{"compound": "trigonal ordered ZrSe0.5Te1.5", "space_group": "P3m1", "system": "+1% biaxial strain in (0001), no Poisson relaxation", "method": "rev-vdW-DF2", "energy relative to the unstrained cell [meV/atom]": 2.100, "mean in-plane stress, positive in tension [GPa]": 1.157}
{"compound": "tetragonal TaNb2P3", "space_group": "I4/mmm", "method": "DFT (PBE)", "density of states within about 0.2 eV of the Fermi level [states/eV per atom]": 0.768}
{"compound": "trigonal Y2Ge2Te5", "space_group": "P-3m1", "system": "ordered P-3m1 structure with 43% unlike-atom pairs", "method": "rVV10", "volume [Å³/atom]": 32.4}
{"compound": "orthorhombic Ag5CuSn2", "space_group": "Pmm2", "system": "under uniaxial strain of +2.4% in the [100] direction, other dimensions fixed", "method": "PET-MAD-S 1.6 (machine-learned potential)", "energy relative to the unstrained cell [meV/atom]": 3.561, "uniaxial stress, positive in tension [GPa]": 2.540}